Calculated properties

PET-OMat-S (machine-learned potential) run on Sr2HfO4 (Pbam), (001) biaxial strain, ε∥ = +3%, ε⊥ = 0 finished: elastic strain energy = 20.72 meV atom⁻¹, mean in-plane stress (negative in compression) = 6.754 GPa
optB88-vdW run on ordered Al0.5In0.5N (P-4m2), +3% strain along the [100] axis, no transverse cell relaxation finished: elastic strain energy = 10.20 meV atom⁻¹, σ (uniaxial, tension positive) = 8.139 GPa
PBEsol run on SrHfV2O8 (C2/m), ε_[001] = -1.5%, uniaxial finished: elastic strain energy = 0.903 meV atom⁻¹, σ (uniaxial, tension positive) = -1.257 GPa
CHGNet 0.3.0 (machine-learned potential) run on AgAlO2 (P63/mmc), -0.75% biaxial strain in the (11-20) plane finished: elastic strain energy = 1.098 meV atom⁻¹, mean in-plane stress (negative in compression) = -2.134 GPa